First-principles data

VCl3 (vanadium trichloride) (P-31m, trigonal), point defect Cu_i×, 24 atoms per supercell
functional: MS1
total spin moment per cell: 13 Bohr magnetons
maximum local spin moment: 2.026 Bohr magnetons

AlInN4ScY (P2/m, monoclinic), point defect V_Sc×, 32 atoms per supercell
functional: WC
remark: doubtful: the moment doesn't fit the electron count, so bands are partly filled on this k-mesh
total spin moment per cell: 2.752 Bohr magnetons
maximum local spin moment: 0.320 Bohr magnetons

AlGa3Se3Te (P3m1, trigonal), point defect V_Al× (next to 1 Ga and 3 Te), 64 atoms per supercell
functional: GAM
remark: doubtful: the moment doesn't fit the electron count, so bands are partly filled on this k-mesh
total spin moment per cell: 0.594 Bohr magnetons
maximum local spin moment: 0.103 Bohr magnetons

Cd3Mg2Te6Zn (P-4m2, tetragonal), point defect V_Mg×, 24 atoms per supercell
functional: r²SCAN
remark: doubtful: the moment doesn't fit the electron count, so bands are partly filled on this k-mesh
total spin moment per cell: 1.856 Bohr magnetons
maximum local spin moment: 0.258 Bohr magnetons

delafossite AgAlO2 (R-3m), Co substituting for Ag, 1 in 7
functional: PBEsol+SOC
total spin moment per cell: 1.995 Bohr magnetons
maximum local spin moment: 1.945 Bohr magnetons
maximum absolute local orbital moment: 0.036 Bohr magnetons

MoNbSeTe3 (P3m1, trigonal), vanadium atom occupying a niobium lattice site, 1 of 4 replaced
functional: HSE12
total spin moment per cell: 2.001 Bohr magnetons
maximum local spin moment: 2.053 Bohr magnetons

ordered AlP0.5Sb0.5 (I-42d, tetragonal), point defect Sn_Sb, 1 of 16 replaced
functional: r²SCAN
total spin moment per cell: 1 Bohr magnetons
maximum local spin moment: 0.164 Bohr magnetons

AsCdNTh (R-3m, rhombohedral), point defect S_N, 1 of 8 replaced
functional: r2SCAN+D4
total spin moment per cell: 1 Bohr magnetons
maximum local spin moment: 0.061 Bohr magnetons

Ba3O9SrTa2 (P-3m1, trigonal), point defect Rb_Ba (12-fold site), 16.7% Rb substitution
functional: rev-vdW-DF2
remark: doubtful
total spin moment per cell: 0.500 Bohr magnetons
maximum local spin moment: 0.066 Bohr magnetons

monoclinic hafnium(IV) oxide, point defect Mg_Hf, 25% Mg substitution
functional: r2SCAN+SOC
total spin moment per cell: 1.999 Bohr magnetons
maximum local spin moment: 0.612 Bohr magnetons
maximum absolute local orbital moment: 0.003 Bohr magnetons

cubic CaSiO3 perovskite (Pm-3m), Hf substituting for Ca, 1 in 8
functional: r²SCAN
total spin moment per cell: 1.926 Bohr magnetons
maximum local spin moment: 1.071 Bohr magnetons

PbSe2 (I4/mcm), V substituting for Pb, 12.5% V
functional: r²SCAN
total spin moment per cell: 3 Bohr magnetons
maximum local spin moment: 2.557 Bohr magnetons

Cs2F7Pa (C2/c, monoclinic), point defect H_i×, 40 atoms per supercell
functional: PBEsol
total spin moment per cell: 1 Bohr magnetons

CuIn2LiSe4 (I-42m, tetragonal), point defect V_In×, 32 atoms per supercell
functional: PBEsol+D3
remark: doubtful
total spin moment per cell: 0.163 Bohr magnetons
maximum local spin moment: 0.012 Bohr magnetons

Br6PbRb4 (R-3c, rhombohedral), point defect V_Rb× (6-fold site), 44 atoms per supercell
functional: LDA
total spin moment per cell: 0.990 Bohr magnetons
maximum local spin moment: 0.072 Bohr magnetons

BaSr2ZnF8 (P2/m), neutral F vacancy (3-fold site), 36-atom cell
functional: r2SCAN+rVV10
total spin moment per cell: 1 Bohr magnetons
maximum local spin moment: 0.158 Bohr magnetons